[DFT-r2SCAN] CaAg₃ (P6₃/mmc): formation energy = -0.2 eV/atom
[DFT-r2SCAN] CaCd₄O₅ (I4/m): mean Bader basin volume (Ca) = 11.1 Å³, mean Bader basin volume (Cd) = 14.1 Å³, mean Bader basin volume (O) = 12.8 Å³
[DFT-r2SCAN] Pd₃AuBi (P2₁/m): mean interband ε2 from 800 to 2500 nm = 45
[DFT-r2SCAN] Ag₂HgSiSe₂S₂ (C2): hydrostatic bulk modulus = 48.2 GPa
[DFT-r2SCAN] LiU₂PuS₄ (P2/m): states at the Fermi level = 0.40 per eV per atom
[DFT-r2SCAN] NiCuZn₄ (C2/m): interband ε2 (0.5 eV) = 63, interband ε2 (0.75 eV) = 51, interband ε2 (1 eV) = 30, interband ε2 (1.25 eV) = 15, interband ε2 (1.5 eV) = 9.4, interband ε2 (2 eV) = 10
[DFT-r2SCAN] NiRuAl₂ (P4/mmm): electrons per atom (filled shells, Ni 3d) = 8.9, band centre from the Fermi level (filled shells, Ni 3d) = -2.41 eV, electrons per atom (filled shells, Ru 4d) = 7.7, band centre from the Fermi level (filled shells, Ru 4d) = -2.93 eV, electrons per atom (filled shells, Al 3p) = 2.2, band centre from the Fermi level (filled shells, Al 3p) = -4.51 eV
[DFT-r2SCAN] Sc₃Ir₂Zn₃ (P-62m): permittivity at 633 nm (ε1) = -7.5, permittivity at 633 nm (ε2) = 16